First-principles data

| Crystal | System | Theory | Remark | Result |
|---|---|---|---|---|
| elementary step CCHCH$_{2}$CCCH$_{2}$CH$_{2}$CHO* + O* → CCHCH$_{2}$CCCH$_{2}$CH$_{2}$CO* + OH* on Ru(0001) | - | rev-vdW-DF2 | this method missed its lab check; a lower path, on which other bonds change too, may exist | transition-state energy relative to the separately adsorbed reactants 1.64 eV |
| reaction NH$_{3}$* + O* → NH$_{2}$* + OH* on Mo(110) precovered with 8.0 O per nm² | surface cell area 1.12 nm² | rev-vdW-DF2 | this method missed its lab check on clean surfaces' barriers | transition-state energy relative to the separately adsorbed reactants 1.04 eV; reverse reaction barrier with respect to separately adsorbed products 0.75 eV; E$_{TS}$(covered) − E$_{TS}$(clean), both relative to the gas phase 0.53 eV |